DFT results

DFT-PBEsol gives Cu₂CdSnSeTe₃ [P1, triclinic] an energy per atom referenced to the Cm atomic arrangement of 2.028 meV per atom.
r2SCAN+rVV10 gives Ge₄SeS₃ [P1, triclinic] an energy per atom referenced to the Cm atomic arrangement of -0.624 meV per atom.
DFT (LDA) predicts that Ge2Bi2Te5 [P1] (P1 order with 44% unlike pairs) (remark: doubtful: it includes the strain energy of another functional's geometry) has an energy per atom referenced to the Cm atomic arrangement of -10.05 meV per atom.
DFT-PBEsol predicts that BeZnSe₂ [Pm, monoclinic] (remark: doubtful: it relaxed to a cell whose proportions differ from the given one's by over 8%) has an energy per atom referenced to the Cm atomic arrangement of 7.306 meV per atom.
hybrid DFT (HSE06) predicts that ZrTeSe [P1] (P1 order with 58% unlike pairs) (remark: doubtful: it includes the strain energy of another functional's geometry) has an energy per atom referenced to the Cm atomic arrangement of -33.57 meV per atom.
DFT-PBEsol gives NaLi3O4 [P1] (P1 order) (remark: doubtful: the cells may differ in a second way, such as a distortion that only some of them made, so their differences needn't come from the stated change) an energy per atom referenced to the Cm atomic arrangement of -28.14 meV per atom.
hybrid DFT (HSE06) gives Ag₂CdGeS₃Te [P1, triclinic] an energy per atom referenced to the Cm atomic arrangement of 5.574 meV per atom.
r2SCANh gives In₄AlP₃SbAs [Cc, monoclinic] (100% unlike-species pairs, P1 ordering) (remark: doubtful: it includes the strain energy of another functional's geometry) an energy per atom referenced to the Cm atomic arrangement of 0.427 meV per atom.
r2SCAN+D3(BJ) gives Ga2Te2ClBr [P-1] (P-1 order with 100% unlike pairs) an energy per atom referenced to the Cm atomic arrangement of -0.393 meV per atom.
DFT (r2SCAN) gives Y4N2STeSe [P-1] (P-1 order with 60% unlike pairs) an energy per atom referenced to the Cm atomic arrangement of 5.374 meV per atom.
PBEsol+D3(BJ) predicts that Sb₄O₂S₂TeSe [P-1, triclinic] (100% unlike-species pairs, P-1 ordering) (remark: doubtful: it includes the strain energy of another functional's geometry) has an energy per atom referenced to the Cm atomic arrangement of 0.441 meV per atom.
DFT (r2SCAN) gives Sn₃Ge₃SeS₃Te₂ [P1, triclinic] (38% unlike-species pairs, P1 ordering) (remark: doubtful: it includes the strain energy of another functional's geometry) an energy per atom referenced to the Cm atomic arrangement of 0.693 meV per atom.
SOGGA gives Ta3WB4 [Cm] (Imm2 order) (remark: doubtful: it includes the strain energy of another functional's geometry) an energy per atom referenced to the Cm atomic arrangement of 1.833 meV per atom.
DFT (r2SCAN) gives Ag₃AuSb₄Te₄ [P1, triclinic] (ordered, space group P1) (remark: doubtful: it includes the strain energy of another functional's geometry) an energy per atom referenced to the Cm atomic arrangement of -1.103 meV per atom.
vdW-DF-C09 gives BaAg₂SiS₃Se [Cmm2, orthorhombic] (remark: doubtful: it includes the strain energy of another functional's geometry) an energy per atom referenced to the Cm atomic arrangement of 1.781 meV per atom.
DFT-PBEsol predicts that W₂AlInS₈ [C2/m, monoclinic] (100% unlike-species pairs, C2/m ordering) has an energy per atom referenced to the Cm atomic arrangement of 1.417 meV per atom.